First-principles data

According to HISS, Sr3Ti2GeO9 (P-3m1) (on the lattice of Sr3Ti2SnO9) has a calculated lowest direct band-gap energy E_dir of 4.616 eV. According to rMS-RPBEl, zinc-blende gallium nitride (-1% biaxial strain parallel to (110)) has an energy difference ΔE with respect to the unstrained lattice of 3.101 meV/atom and an average of the two in-plane principal stresses (tension taken as positive) of -3.974 GPa. According to DFT-PBEsol, Hf2WAl3 (R-3m) (+3% uniaxial strain along [0001]) has a cell volume per atom of 17 Å³ per atom. At the SOGGA level, In6Zn3HfLa2 (C2/m) shows an electronic density of states near the Fermi level (within about 0.4 eV) of 0.405 states/eV per atom and a HfZnIn2–LaZnIn2 mixing energy (P4/mmm endmembers as reference) of 13.56 meV/atom. According to DFT-PBEsol, GaPt7 (Fm-3m) has a lowest zone-center optical phonon frequency (negative if imaginary) of 46.37 cm⁻¹, an electron-phonon coupling parameter of 0.485 and an electronic MFP λ_e (T = 300 K) of 3.748 nm. According to PBEsol on HSE06 bands with spin–orbit coupling, AlGaInN3 (P3m1) has a hole mobility perpendicular to the c axis at 300 K of 44.20 cm²/Vs, a hole mobility parallel to c at T = 300 K of 3.102 cm²/Vs, a hole mobility parallel to the applied stress at 300 K of 3.102 cm²/Vs and a μ_p (⊥ stress, avg., 300 K) of 44.20 cm²/Vs. According to evGW0@r²SCAN, BeHg3S4 (I-42m) (-0.5% biaxial strain in the (001) plane) has a calculated lowest direct band-gap energy E_dir of 1.377 eV. According to DFT-PBEsol, AlNiRuNb (F-43m) has an electronic density of states near the Fermi level (within about 0.2 eV) of 0.989 states/eV per atom, a ⟨v_F⟩ of 2.854 10⁵ m/s, a modulus of rigidity (Hill average) of 35.60 GPa, an isotropic Young's modulus in the Voigt–Reuss–Hill (VRH) scheme of 101.2 GPa, an elastic modulus C11 of 224.1 GPa and an elastic modulus C12 of 213.6 GPa. At the SG4 level, PtNb (Pmma) (+0.8% uniaxial strain parallel to [001]) (remark: without LO-TO splitting) shows a top zone-centre optical mode of 215 cm⁻¹. According to r²SCAN+D3(BJ), Sr2As2O2Te2Se (C2/m) (remark: doubtful: it includes the strain energy of another functional's geometry) has a heat of formation of -1.5 eV atom⁻¹. According to r²SCAN0+SOC, BaSrHgP2 (Cmc21) has a calculated lowest direct band-gap energy E_dir of 1.807 eV. At the DFT-r2SCAN level, InAl2N3 (P-3m1) (+3% uniaxial strain along [1-100]) (remark: doubtful) shows a c-axis lattice thermal conductivity at 300 K of 9.756 W m-1 K-1. At the DFT-HSE06 level, B2 AlIr (remark: without LO-TO splitting) shows a top zone-centre optical mode of 293 cm⁻¹. At the DFT-PBEsol level, Cu2PtPd5 (I4/mmm) shows a longitudinal sound velocity v_l (polycrystalline) of 4.722 km/s, a speed of sound (shear waves, polycrystal) of 2.165 km/s and a Θ_D (elastic) of 302.7 K. At the HISS level, ScIn3GaN5 (R3m) (-2.25% biaxial strain in the (0001) plane) shows a cell volume per atom of 14 Å³ per atom. According to RS-DDH, Ta2SrS6 (P-31m) has a calculated electronic band gap of 2.1 eV.